Relaxed structures from a DFT study of these cases:
- tetrakis(dimethylamido)hafnium adsorbed on a full inhibitor layer of 1,3-diisopropylimidazol-2-ylidene (bound by IiPr → IiPr*; 1.3 per nm²) on bare Cu(111)
- the reaction Hf(NMe2)4 → C8H23HfN4* + H* (by C-H scission; Hf(NMe2)4 = tetrakis(dimethylamido)hafnium) at a full inhibitor layer of 1,3-diisopropylimidazol-2-ylidene (bound by IiPr → IiPr*; 1.3 per nm²) on bare Cu(111)
- the reaction Hf(NMe2)4 → Hf(NMe2)3* + NMe2* (Hf(NMe2)4 = tetrakis(dimethylamido)hafnium) at a full inhibitor layer of 1,3-diisopropylimidazol-2-ylidene (bound by IiPr → IiPr*; 1.3 per nm²) on bare Cu(111)
- tetrakis(dimethylamido)hafnium adsorbed on a full inhibitor layer of 1,3-diisopropylimidazol-2-ylidene (bound by IiPr → IiPr*; 1.3 per nm²), less one molecule per cell, on bare Cu(111)
- the reaction Hf(NMe2)4 → C8H23HfN4* + H* (by C-H scission; Hf(NMe2)4 = tetrakis(dimethylamido)hafnium) at a full inhibitor layer of 1,3-diisopropylimidazol-2-ylidene (bound by IiPr → IiPr*; 1.3 per nm²), less one molecule per cell, on bare Cu(111)

They can include metastable forms and reference structures, such as a clean host or a free molecule. Learned potentials proposed many of the starting structures, and made any amorphous part.

A slab (C17Cu108H40HfN6), relaxed in r2SCAN+rVV10 with the first 54 atoms held:
172
Lattice="13.0813 0 0 -6.5407 11.3288 0 0 0 25" pbc="T T F"
Cu 2.907 0 6
Cu 7.267 0 6
Cu 11.628 0 6
Cu 0.727 1.259 6
Cu 5.087 1.259 6
Cu 9.448 1.259 6
Cu -1.454 2.518 6
Cu 2.907 2.518 6
Cu 7.267 2.518 6
Cu 0.727 3.776 6
Cu 5.087 3.776 6
Cu 9.448 3.776 6
Cu -1.454 5.035 6
Cu 2.907 5.035 6
Cu 7.267 5.035 6
Cu -3.634 6.294 6
Cu 0.727 6.294 6
Cu 5.087 6.294 6
Cu -1.454 7.553 6
Cu 2.907 7.553 6
Cu 7.267 7.553 6
Cu -3.634 8.811 6
Cu 0.727 8.811 6
Cu 5.087 8.811 6
Cu -5.814 10.07 6
Cu -1.453 10.07 6
Cu 2.907 10.07 6
Cu 1.454 0 8.056
Cu 5.814 0 8.056
Cu 10.174 0 8.056
Cu -0.727 1.259 8.056
Cu 3.634 1.259 8.056
Cu 7.994 1.259 8.056
Cu 1.454 2.518 8.056
Cu 5.814 2.518 8.056
Cu 10.174 2.518 8.056
Cu -0.727 3.776 8.056
Cu 3.634 3.776 8.056
Cu 7.994 3.776 8.056
Cu -2.907 5.035 8.056
Cu 1.454 5.035 8.056
Cu 5.814 5.035 8.056
Cu -0.727 6.294 8.056
Cu 3.634 6.294 8.056
Cu 7.994 6.294 8.056
Cu -2.907 7.553 8.056
Cu 1.454 7.553 8.056
Cu 5.814 7.553 8.056
Cu -5.087 8.811 8.056
Cu -0.727 8.811 8.056
Cu 3.634 8.811 8.056
Cu -2.907 10.07 8.056
Cu 1.454 10.07 8.056
Cu 5.814 10.07 8.056
Cu 8.732 0.013 10.136
Cu 10.866 1.241 10.134
Cu 2.18 1.252 10.077
Cu 6.533 1.256 10.083
Cu -0.007 2.508 10.072
Cu 4.357 2.507 10.089
Cu 2.176 3.764 10.087
Cu 10.885 3.769 10.073
Cu 0.002 5.039 10.111
Cu 4.355 5.017 10.088
Cu 8.688 5.011 10.113
Cu -2.188 6.288 10.092
Cu 2.175 6.282 10.083
Cu 6.547 6.262 10.11
Cu -0.02 7.537 10.092
Cu 4.336 7.54 10.101
Cu -4.352 7.553 10.101
Cu -2.213 8.797 10.118
Cu 2.179 8.806 10.073
Cu 6.528 8.804 10.064
Cu -4.357 10.042 10.134
Cu -0.008 10.041 10.108
Cu 4.354 10.063 10.088
Cu -2.177 11.308 10.103
Cu 6.533 11.318 10.088
Cu 8.73 2.471 10.159
Cu 6.554 3.788 10.156
Cu 2.89 0.028 12.103
Cu 5.078 1.24 12.13
Cu 0.727 1.25 12.096
Cu -1.445 2.519 12.056
Cu 2.9 2.505 12.14
Cu 7.262 2.486 12.128
Cu 5.073 3.745 12.125
Cu 0.733 3.768 12.114
Cu 9.46 3.756 12.111
Cu -1.46 5.026 12.113
Cu 2.908 4.998 12.117
Cu 9.422 6.245 12.101
Cu 5.052 6.287 12.093
Cu -1.492 7.54 12.143
Cu 7.237 7.566 12.068
Cu 0.758 8.792 12.123
Cu 5.072 8.793 12.108
Cu 2.925 10.067 12.107
Cu 7.236 10.065 12.129
Cu 0.712 11.318 12.081
Cu 5.096 11.302 12.126
Cu 0.722 6.268 12.176
Cu 2.89 7.531 12.176
Cu -1.474 10.027 12.163
Cu -3.713 8.777 12.313
Cu 7.25 5.085 12.411
Cu 9.498 1.232 12.618
H 1.423 7.535 13.111
C -2.094 8.686 13.925
H -1.281 2.555 13.984
H 1.005 11.17 14.097
H -1.598 7.725 14.154
H -1.48 9.501 14.326
H 5.094 7.981 14.374
N -3.447 8.747 14.358
H 7.608 3.043 14.473
N 7.258 5.13 14.542
H -3.31 10.864 14.508
C 9.687 1.181 14.625
H 9.061 4.039 14.612
H 5.44 4.033 14.67
H 5.243 5.784 14.716
Hf 8.131 7.153 14.72
H -0.11 0.592 14.928
C 8.021 3.952 14.938
H 0.889 2.047 15.009
C 5.889 4.967 15.044
C -1.222 2.438 15.078
C -3.729 10.004 15.059
H -4.803 10.159 15.145
H 2.205 9.294 15.161
H 5.124 9.512 15.25
C 1.084 11.14 15.195
H -0.276 4.344 15.256
C 5.324 8.432 15.345
H 0.462 9.079 15.299
H 6.261 1.473 15.445
C -0.015 1.573 15.401
N 8.812 0.608 15.509
N 10.623 1.749 15.453
H -2.028 4.419 15.457
H -1.045 11.218 15.464
C 1.301 9.698 15.622
C -1.139 3.828 15.683
N 6.694 8.176 15.742
C 6.377 0.444 15.787
H 8.005 3.797 16.026
H 5.868 4.928 16.146
H -1.993 7.726 16.127
H 4.613 8.023 16.081
H -3.28 9.987 16.062
N -3.8 6.665 16.36
H 0.101 1.44 16.48
H 1.389 9.614 16.709
C 9.189 0.815 16.816
C 10.331 1.532 16.779
H -1.006 3.79 16.768
H 6.397 0.432 16.88
C -2.535 7.145 16.869
C 6.931 8.771 17.046
H 6.736 9.854 17.022
H 7.605 5.63 17.13
H -1.888 6.312 17.181
C 8.622 5.909 17.411
H 7.962 8.622 17.368
H 8.623 0.438 17.648
H 10.953 1.902 17.574
H 9.173 4.99 17.662
H -2.679 7.78 17.76
H 6.263 8.341 17.807
H 8.553 6.505 18.335

A slab (C9Cu108H16N2), relaxed in r2SCAN+rVV10 with the first 54 atoms held:
135
Lattice="13.0813 0 0 -6.5407 11.3288 0 0 0 25" pbc="T T F"
Cu 2.907 0 6
Cu 7.267 0 6
Cu 11.628 0 6
Cu 0.727 1.259 6
Cu 5.087 1.259 6
Cu 9.448 1.259 6
Cu -1.454 2.518 6
Cu 2.907 2.518 6
Cu 7.267 2.518 6
Cu 0.727 3.776 6
Cu 5.087 3.776 6
Cu 9.448 3.776 6
Cu -1.454 5.035 6
Cu 2.907 5.035 6
Cu 7.267 5.035 6
Cu -3.634 6.294 6
Cu 0.727 6.294 6
Cu 5.087 6.294 6
Cu -1.454 7.553 6
Cu 2.907 7.553 6
Cu 7.267 7.553 6
Cu -3.634 8.811 6
Cu 0.727 8.811 6
Cu 5.087 8.811 6
Cu -5.814 10.07 6
Cu -1.453 10.07 6
Cu 2.907 10.07 6
Cu 1.454 0 8.056
Cu 5.814 0 8.056
Cu 10.174 0 8.056
Cu -0.727 1.259 8.056
Cu 3.634 1.259 8.056
Cu 7.994 1.259 8.056
Cu 1.454 2.518 8.056
Cu 5.814 2.518 8.056
Cu 10.174 2.518 8.056
Cu -0.727 3.776 8.056
Cu 3.634 3.776 8.056
Cu 7.994 3.776 8.056
Cu -2.907 5.035 8.056
Cu 1.454 5.035 8.056
Cu 5.814 5.035 8.056
Cu -0.727 6.294 8.056
Cu 3.634 6.294 8.056
Cu 7.994 6.294 8.056
Cu -2.907 7.553 8.056
Cu 1.454 7.553 8.056
Cu 5.814 7.553 8.056
Cu -5.087 8.811 8.056
Cu -0.727 8.811 8.056
Cu 3.634 8.811 8.056
Cu -2.907 10.07 8.056
Cu 1.454 10.07 8.056
Cu 5.814 10.07 8.056
Cu 8.735 0.009 10.141
Cu 2.177 1.246 10.095
Cu 10.864 1.236 10.138
Cu 6.534 1.254 10.089
Cu -0.005 2.503 10.082
Cu 4.351 2.511 10.095
Cu 2.176 3.766 10.094
Cu 6.538 3.764 10.098
Cu 10.884 3.767 10.088
Cu -0.009 5.023 10.093
Cu 4.352 5.024 10.099
Cu 8.709 5.018 10.097
Cu -2.194 6.284 10.093
Cu 2.17 6.283 10.099
Cu 6.53 6.283 10.099
Cu -0.013 7.534 10.093
Cu 4.35 7.539 10.099
Cu 8.71 7.539 10.098
Cu -2.193 8.794 10.093
Cu 2.171 8.803 10.095
Cu 6.533 8.798 10.1
Cu -4.371 10.057 10.1
Cu -0.009 10.052 10.08
Cu 4.353 10.054 10.097
Cu -2.188 11.316 10.093
Cu 6.528 11.317 10.098
Cu 8.731 2.474 10.162
Cu 0.72 1.238 12.122
Cu 5.061 1.244 12.12
Cu 2.892 2.5 12.142
Cu 7.24 2.51 12.137
Cu 11.624 2.509 12.062
Cu 0.724 3.764 12.12
Cu 5.069 3.763 12.138
Cu 9.432 3.779 12.137
Cu -1.463 5.032 12.12
Cu 2.893 5.018 12.141
Cu 7.251 5.025 12.135
Cu 0.713 6.276 12.141
Cu 5.072 6.275 12.14
Cu 9.433 6.283 12.138
Cu -1.468 7.536 12.141
Cu 2.891 7.53 12.142
Cu 7.255 7.535 12.14
Cu -3.648 8.792 12.14
Cu 0.712 8.783 12.118
Cu 5.077 8.784 12.139
Cu -1.477 10.043 12.12
Cu 2.905 10.037 12.13
Cu 7.258 10.05 12.143
Cu -3.647 11.309 12.138
Cu 0.698 11.308 12.062
Cu 5.08 11.295 12.133
Cu 9.434 1.245 12.58
H 11.544 2.589 13.981
H 0.789 11.218 13.98
C 9.423 1.259 14.582
H 5.177 0.122 15.116
H -0.3 0.792 15.134
H 6.02 1.675 15.089
C 11.545 2.565 15.083
C 0.768 11.267 15.081
H 0.59 2.317 15.166
H -2.487 4.502 15.213
H -0.721 4.54 15.177
H 0.015 9.268 15.213
H 1.778 9.364 15.273
N 8.505 0.705 15.433
N 10.323 1.839 15.434
C 6.045 0.663 15.501
C -0.302 1.807 15.537
C -1.585 4 15.571
C 0.856 9.845 15.605
H 5.956 0.72 16.589
H -0.241 1.757 16.627
C 8.826 0.94 16.75
H -1.556 4.059 16.662
H 0.811 9.814 16.696
C 9.971 1.653 16.75
H 8.218 0.584 17.563
H 10.558 2.04 17.564
